## Mg4 O5 V1 (I4/m, #87)
r²SCAN + SOC results
MAE/V: -0.021 MJ/m³
magnetic anisotropy energy (MAE): -0.013 meV per magnetic atom

## Ir1 Pt4 V5 (P4/mmm, #123)
r²SCAN + SOC results
MAE/V: 0.18 MJ/m³
magnetic anisotropy energy (MAE): 0.032 meV per magnetic atom